## ZnPdF4 [I-4], Br incorporated on the F sublattice (BrF), 1 in 16
PBEsol results
mean distance from the doped site to its 2 nearest neighbours: 2.354 Å
change in volume per atom: 7.594 %

## ferroelectric rubidium dihydrogen orthophosphate [Fdd2], S incorporated on the O sublattice (SO) (next to 1 H and 1 P), 1 in 16
r2SCAN results
remark: doubtful
mean distance from the doped site to its 2 nearest neighbours: 1.969 Å

## cubic potassium metatantalate, S incorporated on the O sublattice (SO), 8.33% S
HSE06 results
mean distance from the doped site to its 2 nearest neighbours: 2.440 Å
change in volume per atom: 9.771 %

## cubic barium metastannate, S incorporated on the O sublattice (SO), 8.33% S
HSE06 results
mean distance from the doped site to its 2 nearest neighbours: 2.369 Å
change in volume per atom: 6.508 %